Calculated properties

A two-dimensional crystal of CoTeMoO6 in P2_12_12 (2 monolayers) was studied in LDA+U (remark: not the ground state), where its net magnetic moment μ equals 0.33 μB/atom.

The (100) face of Pt2MnSc in I4/mmm (4.1 Å slab) was studied in DFT-PBEsol, where its net magnetic moment μ equals 1.11 μB/atom.

Within DFT (r2SCAN), the (110) face of CoRh4 in I4/m (8.3 Å slab) is found to have a net magnetic moment μ of 1.10 μB/atom.

Fe3CoMn2 in P-3m1 was studied in r²SCAN-L, where its net magnetic moment μ equals 1.87 μB/atom.

A film, in (110) orientation, of Pt4Co5 (t_film ≈ 11 Å, surface ∥ parent {100}_cubic) was studied in DFT-PBEsol, where its net magnetic moment μ equals 1.19 μB/atom.

Within rMS-RPBEl, Ti2FeIr in Fm-3m is found to have a net magnetic moment μ of 0.21 μB/atom.

Within DFT (LDA), the (010) face of IrRb4O4 in C2/m (12.9 Å slab) is found to have a net magnetic moment μ of 0.32 μB/atom.

Within DFT (r2SCAN), the (110) face of Pd2Pt2Co in I4/mmm (3.8 Å slab) is found to have a net magnetic moment μ of 0.75 μB/atom.

The (0001) face of Au3Mn in P6_3/mmc (7.0 Å slab) was studied in DFT (r2SCAN) (remark: not the ground state), where its net magnetic moment μ equals 1.18 μB/atom.

A film, in (111) orientation, of Pd3Eu (≈7 Å thick, Eu → La substitution at the outermost Eu sites) was studied in DFT (r2SCAN), where its net magnetic moment μ equals 0.56 μB/atom.

Within HSE12s, NiCuO2 in C2/m (remark: doubtful) is found to have a net magnetic moment μ of 0.25 μB/atom.

Within DFT (r2SCAN), a film, in (10-10) orientation, of TiTl2LiCl6 (roughly 12 angstroms thick, using the ordered phase's crystallographic axes, outermost chlorine atoms replaced by fluorine) is found to have a net magnetic moment μ of 0.10 μB/atom.

The (110) face of Ni4Pt5Co in P4/mmm (3.8 Å slab) was studied in DFT-PBEsol, where its net magnetic moment μ equals 0.71 μB/atom.

A film, in (101) orientation, of Al5Ni2PtCo2 (roughly 8 angstroms thick, using the ordered phase's crystallographic axes, outermost aluminum atoms replaced by copper) was studied in DFT-PBEsol, where its net magnetic moment μ equals 0.09 μB/atom.

Pt3CoIr4Sr8 in R3m was studied in DFT (r2SCAN), where its net magnetic moment μ equals 0.14 μB/atom.

The (100) surface of MnFe3PtNi3 in Imm2 (8.9 Å film) was studied in DFT-PBEsol, where its net magnetic moment μ equals 1.74 μB/atom.

Mn6Fe2Co3Ge in Amm2 was studied in DFT (r2SCAN), where its net magnetic moment μ equals 1.92 μB/atom.

Within hybrid DFT (HSE06), the (110) face of Al2CuCo3 in P4mm (7.9 Å slab) is found to have a net magnetic moment μ of 0.88 μB/atom.

Within DFT-PBEsol, Ti6Fe3CoZn2 in I4mm is found to have a net magnetic moment μ of 0.06 μB/atom.

Within HISS, a two-dimensional crystal of VHf3S2Se6 in Cm (2 monolayers) is found to have a net magnetic moment μ of 0.10 μB/atom.

The (100) surface of Cs2MoOF5 in I4mm (12.9 Å film) was studied in HSEsol, where its net magnetic moment μ equals 0.11 μB/atom.

Within DFT (LDA), the (11-20) face of CuUGe in P-6m2 (8.2 Å slab) is found to have a net magnetic moment μ of 0.79 μB/atom.

Within DFT (r2SCAN), the (111) surface of Ti6Ga2C in Fm-3m (9.4 Å film) is found to have a net magnetic moment μ of 0.56 μB/atom.

Within LAK, Ti2MoNbO8 in C222 is found to have a net magnetic moment μ of 0.25 μB/atom.

The (100) face of NiNbSi2 in P4/nmm (8.9 Å slab) was studied in TM, where its net magnetic moment μ equals 0.01 μB/atom.

Within DFT-PBEsol, a film, in (100) orientation, of Mo4W4Ta (roughly 10 angstroms thick, using the ordered phase's crystallographic axes, outermost molybdenum atoms replaced by chromium) is found to have a net magnetic moment μ of 0.57 μB/atom.

PtPdMn2Te8 in C2/m was studied in DFT (r2SCAN), where its net magnetic moment μ equals 0.51 μB/atom.

The (11-20) face of RhNbBaO6 in P312 (5.3 Å slab) was studied in DFT-PBEsol, where its net magnetic moment μ equals 0.00 μB/atom.

The (001) surface of Rb2CrCl4 in I4/mmm (7.9 Å film) was studied in PBEsol+U, where its net magnetic moment μ equals 0.57 μB/atom.

Within r²SCAN-L, Pt3Fe2Mo in P4/mmm is found to have a net magnetic moment μ of 1.13 μB/atom.

Within optPBE-vdW, TiTaZr2O8 in C222 is found to have a net magnetic moment μ of 0.08 μB/atom.

The (100) face of InNi2Np2 in P4/mbm (3.5 Å slab) was studied in LDA+SOC (remark: not the ground state), where its net magnetic moment μ equals 1.47 μB/atom.